DFT results

NiSi (nickel monosilicide) [Pnma], bound He–vacancy pair, with the vacancy on the Ni site, by r2SCAN (remark: not checked against measurements) → log10 of the vacancy concentration per host atom required to trap 50% of the He at 100 °C -24.4, log10 of the vacancy concentration per host atom required to trap 50% of the He at 400 °C -13.8, log10 of the vacancy concentration per host atom required to trap 50% of the He at 800 °C -8.8
TiN [Fm-3m], He trapped at a vacancy of N by RPBE on rescaled r2SCAN geometries (remark: not checked against measurements) → log10 of the vacancy concentration per host atom required to trap 50% of the He at 100 °C -22.8, log10 of the vacancy concentration per host atom required to trap 50% of the He at 400 °C -13.3, log10 of the vacancy concentration per host atom required to trap 50% of the He at 800 °C -8.9
RuAl (ruthenium monoaluminide) [Pm-3m], bound He–vacancy pair, with the vacancy on the Al site, by PBEsol on rescaled r2SCAN geometries (remark: not checked against measurements; the lone vacancy reconstructs, with one Ru atom moved from its own site to a site of Al) → log10 of the vacancy concentration per host atom required to trap 50% of the He at 100 °C -39.7, log10 of the vacancy concentration per host atom required to trap 50% of the He at 400 °C -22.0, log10 of the vacancy concentration per host atom required to trap 50% of the He at 800 °C -13.8